First-principles data

At the DFT-PBEsol level, Ba2ScFeO6 in P4/mmm (↑↑ spin arrangement) shows a net spin moment of 0.33 Bohr magnetons per atom.
At the DFT-r2SCAN level, Ta3NbFe4Co4Ga4 in P-43m (at 2 gigapascals) shows a net spin moment of 0.25 Bohr magnetons per atom.
At the DFT-r2SCAN level, Mn3Pt12Cu in P4/mmm shows a bulk modulus of 232 GPa.
At the GW (G₀W₀@PBE) level, InF3 in R-3c (-3% biaxial strain in the (0001) plane) shows a calculated minimum direct band gap of 7.372 eV. In the lab, unstrained InF3 (R-3c) shows a band gap of 8.2 eV.